Computed values

crystal  symmetry  system  theory  remark  energy of formation [eV/atom]
Cu$_4$GeSb$_3$  Pm$\bar{3}$m, No. 221  -  GAM  -  0.46
AlCu$_3$Pt$_4$  I4/mmm, No. 139  -  GGA-PBEsol  -  -0.43
Ba$_2$CoO$_6$P  Fm$\bar{3}$m, No. 225  magnetic ordering: ferromagnetic  LDA  doubtful: it includes the strain energy of another functional's geometry  -2.40
tetradymite-type Sb$_2$SeTe$_2$  -  -  PET-MAD-S 1.6+D3(BJ) (machine-learned potential)  -  -0.22
ordered TaAs$_{0.5}$P$_{0.5}$  Imm2, No. 44  Imm2-ordered, unlike-pair fraction 33%  r²SCAN  -  -0.81
ordered Mg$_{0.25}$Hg$_{0.25}$Zn$_{0.25}$Cd$_{0.25}$S  Cm, No. 8  -  r²SCAN  -  -0.90
Au$_2$In$_3$Sb$_5$  C2/m, No. 12  -  TM  doubtful: it includes the strain energy of another functional's geometry  0.01
PZr$_3$  I$\bar{4}$, No. 82  -  PET-OMat-S (machine-learned potential)  -  -0.84
ordered Mg$_{0.5}$Cd$_{0.5}$Cu$_2$P$_2$  C2/m, No. 12  -  vdW-DF-cx  doubtful: it includes the strain energy of another functional's geometry  -0.03
SrRuAl2  Cmcm  -  HSE  -  -0.39
MoNi3  Pmmn  -  LDA  doubtful: it includes the strain energy of another functional's geometry  -0.14
ordered Y$_2$SiSe$_{0.5}$S$_{0.5}$  R3m, No. 160  -  SevenNet-0 (machine-learned potential)  -  -1.26
Ba$_3$P$_4$Sb$_2$  C2/c, No. 15  -  GGA-PBEsol  -  -0.65
Al$_2$I$_6$Sn  R3, No. 146  -  r²SCAN  doubtful: it includes the strain energy of another functional's geometry  -0.78
PbSn2ZnS4  P2/m  -  GGA-PBEsol  -  -0.42
Ta4NbMo5  P4/mmm  -  PET-OMat-S (machine-learned potential)  -  -0.16